Simulation summary

| Compound | Symmetry | System | Method | Remark | Result |
|---|---|---|---|---|---|
| Pb4 S3 Sn1 Te2 | No. 107 | - | DFT-LDA | doubtful: it includes the strain energy of another functional's geometry | energy of formation -0.4 eV per atom |
| MgLa₂WO₆ (magnesium lanthanum tungsten oxide) | No. 148 | +3.6% (112̄0) biaxial strain | PET-OMat-S (machine-learned potential) | - | energy relative to the unstrained cell 6.652 meV/atom; mean in-plane stress, positive in tension 4.215 GPa |
| HfZr₂TiN₄ (hafnium zirconium titanium nitride) | No. 69 | - | BLYP | - | density of states within about 0.4 eV of the Fermi level 0.402 states/eV per atom |
| Ga₃AlP₄ (gallium aluminum phosphide) | No. 156 | - | r2SCAN meta-GGA | - | lowest optical phonon at the zone centre (negative if imaginary) 73.74 cm⁻¹ |
| BaSeS | Cc | - | MACE-MPA-0 (machine-learned potential) | - | volume 33 Å³ per atom |
| Zr-Ni compound Zr₂Ni | No. 140 | - | GGA-PBEsol | - | density of states within about 0.2 eV of the Fermi level 1.028 states/eV per atom |
| Fe2PtPd | Pmm2 | - | GGA-PBE | - | density of states within about 0.4 eV of the Fermi level 0.799 states/eV per atom; spin polarisation near the Fermi level -46.07 %; largest spin moment on one atom 2.953 μB |
| Sc₂AlGaN₄ (scandium aluminum gallium nitride) | No. 156 | uniaxially strained by -1.2% along [11̄00] | PET-OMat-S (machine-learned potential) | - | volume 13 Å³ per atom |
| Ca1 S2 Se1 Zn2 | No. 44 | - | GGA-PBEsol | - | lowest optical phonon at the zone centre (negative if imaginary) 41.77 cm⁻¹; mean electronic relative permittivity 5.652; long-wavelength refractive index (mean over directions) 2.377 |
| LaHO2 | P21/m | -1.5% biaxial strain in the (001) plane | r2SCAN meta-GGA | - | calculated band gap 4.5 eV |
| F2 Ga2 Hf1 P4 Zr1 | No. 44 | at 6 GPa | GGA-PBEsol | - | longest distance from F to its first shell of neighbours 2.165 Å; change in volume -6.261 % |
| Hg2 S1 Se1 | No. 156 | uniaxially strained by +1% along [0001] | Stillinger-Weber (force field) | - | volume 27 Å³ per atom |
| InAlGa₂S₆ (indium aluminum gallium sulfide) | No. 8 | - | PBE+D3 | - | calculated smallest direct gap 1.665 eV |
| O7 S1 Si2 Zr2 | No. 8 | - | SCAN | - | hole mass (harmonic mean over directions) 1.598 m_e |
| Cu₄WO₄ (copper tungsten oxide) | No. 139 | - | r2SCAN meta-GGA | doubtful | hole mass (harmonic mean over directions) 0.210 m_e |
| CuAlCl4 | P2/m | -1.2% uniaxial strain along [100] | PBE+D4 | - | energy relative to the unstrained cell 0.179 meV/atom; uniaxial stress, positive in tension -0.413 GPa |
| Ca1 O8 Sc2 Si2 | No. 165 | biaxially strained by -2.4% in the (0001) plane, cell otherwise fixed | rigid-ion Morse (force field) | - | energy relative to the unstrained cell 13.46 meV/atom; mean in-plane stress, positive in tension -6.542 GPa |
| Ge3 Si2 Sn1 | No. 44 | - | GGA-PBEsol | without LO-TO splitting | top optical phonon 397 cm⁻¹ |
| InAlTe3 | P63/mmc | - | GGA-PBE | - | elastic constant C44 18.49 GPa |
| FeAsS | P21/c | +4.5% shear strain between [100] and [010] | WC | doubtful | hole mass (harmonic mean over directions) 1.665 m_e |
| CdCuSb (cadmium copper antimonide) | No. 216 | constrained to the MgCuSb lattice | GGA-PBE | - | density of states within about 0.2 eV of the Fermi level 0.305 states/eV per atom; mean Fermi velocity 8.662 10⁵ m/s |
| Ge1 O4 Ti1 | No. 65 | - | GGA-PBEsol | doubtful | static permittivity 65 |
| Ag-Co compound AgCo₂ | No. 164 | constrained to the RhCo₂ lattice | PW91 | - | density of states within about 0.2 eV of the Fermi level 0.685 states/eV per atom; mean Fermi velocity 4.139 10⁵ m/s; spin polarisation near the Fermi level -55.18 %; largest spin moment on one atom 1.696 μB |
| In1 P1 S4 | No. 82 | - | DFT-LDA | - | lowest optical phonon at the zone centre (negative if imaginary) 84.33 cm⁻¹ |